First-principles data

Compound, Space group, Method, Minimum optical phonon frequency ω_min at the Γ point (imaginary modes negative) [1/cm]
La2AgIn3, "P3m1, No. 156", PET-OMAD-S (machine-learned potential), 75.69
Sc5MnCu4, "P4/mmm, No. 123", MACE-MPA-0 (machine-learned potential), 56.05
SrCaRhGa, R3m, DFT-PBEsol, 81.39
Ru2AgCu3, "Amm2, No. 38", DFT (r2SCAN), 54.91
RuNi4Ga5, "P4/mmm, No. 123", DFT-PBEsol, 66.38
Mg3Y3AuCu2, "P-62m, No. 189", DFT-PBEsol, 77.74
Ti3FeIr2, "P4/mmm, No. 123", PET-OMat-S (machine-learned potential), 53.93
LaZrSbO6, "P312, No. 149", DFT-PBEsol, 90.54